Crystal	System	Method	Remark	Result
near-interface Si vacancy in HfSiO<sub>4</sub>/Si(001)	Si side of interface 1 (upper Si(001) face adjoining HfSiO<sub>4</sub>), depth 1.8 Å, site with 4 Si neighbors	HSE06 hybrid DFT	one site in one model; a nearby site is lower; a lower state of another sort isn't counted; the defect moves or rebonds away from this site; this method missed its lab check	(+2/+1) charge transition level above the Si VBM 0.01 eV; (+2/+1) charge transition level below the CBM of Si 1.12 eV; defect level (+2/+1) above E<sub>V</sub> of a-HfSiO<sub>4</sub> 2.78 eV; depth of the (+2/+1) defect level below the conduction band edge of amorphous HfSiO<sub>4</sub> 3.12 eV
oxygen vacancy (V_O) in the vicinity of the SiO<sub>2</sub>/Si(111) interface	z = 2.2 Å into a-SiO<sub>2</sub> (z = 0 at interface 2), bonding neighbors: 2 Si	r2SCAN meta-GGA	one site in one model; one charge is only metastable; its rebonding leaves an atom further out short of a bond; the same calculation in HSE06 missed its lab check	(+2/0) charge transition level above the Si VBM -0.52 eV